Computed values

compound  space group  system  method  result
Mo3TiB4  Amm2  -  r²SCAN  adsorption energy of H2O by r2SCAN -1.12 eV; adsorption energy of NH3 by r2SCAN -1.22 eV
CoMoB  Pnma  -  r²SCAN  adsorption energy of H2O by r2SCAN -0.97 eV; adsorption energy of NH3 by r2SCAN -1.35 eV; adsorption energy of H2O less that of NH3 by r2SCAN 0.387 eV
Rh4Hf3Si4  Immm  (121) facet  r²SCAN  adsorption energy of H2O by r2SCAN -1.09 eV; adsorption energy of NH3 by r2SCAN -1.32 eV; adsorption energy of H2O less that of NH3 by r2SCAN 0.238 eV
Ni16V6Si7 G-phase  -  (111) facet  r²SCAN  adsorption energy of H2O by r2SCAN -0.88 eV; adsorption energy of NH3 by r2SCAN -1.22 eV; adsorption energy of H2O less that of NH3 by r2SCAN 0.34 eV